DFT results

Q: What does DFT-r2SCAN give for the (110) surface of CeSn3 (Pm-3m) (ending in half a plane of CeSn over 2 Sn)?
A: The E_surf is 0.74 J m-2.

Task: estimate the DFT-r2SCAN result for the (10-11) surface of AuCrS2 (R-3m) (ending in half a plane of Cr over S).
Answer: E_surf 1.02 J m-2